Simulation summary

formula	theory	USFE [J/m2]	tetragonal shear constant C′ [GPa]	Peierls stress [GPa]
W strained −1% glide	PBE in a virtual crystal	2.19	166	1.63